First-principles data

PBE+D3(BJ) run on ordered Cd₀.₇₅Zn₀.₂₅Cl₂ (C2/m) finished: electron effective mass m* = 0.38 m0
PBE run on ordered ZnSe₀.₅S₀.₂₅Te₀.₂₅ (Pmm2) finished: electron effective mass m* = 0.10 m0
r²SCAN run on Cs₂LiAgCl₄ (P4mm) finished: electron effective mass m* = 0.40 m0
PBEsol run on In₂SiGeO₇ (Cm) finished: electron effective mass m* = 0.30 m0
BLYP run on Al₂ScGaO₆ (Cm) finished: electron effective mass m* = 0.38 m0
revPBE+D3(BJ) run on ordered Sn₀.₅Ge₀.₅SSe (Cm), two-dimensional (2D) nanosheet, 1 ML finished: electron effective mass m* = 0.31 m0
PBEsol+D3(BJ) run on AlGa₂B₃N₃As₃ (P6̄2m) finished: electron effective mass m* = 0.28 m0
LDA run on ordered Na₀.₅Li₀.₅Ta₀.₅Nb₀.₅O₃ (R3) finished: electron effective mass m* = 1.24 m0
LDA run on Ge₂SnN₄ (Cc) finished: electron effective mass m* = 0.13 m0
PBE+D3(BJ) run on MgGeBr₆ (R3) finished: electron effective mass m* = 0.59 m0
PBE+D3(BJ) run on WSSe (P-3m1) finished: electron effective mass m* = 0.50 m0
LDA run on ordered Hf₀.₅Zr₀.₅SnS₄ (Pm) finished: electron effective mass m* = 0.71 m0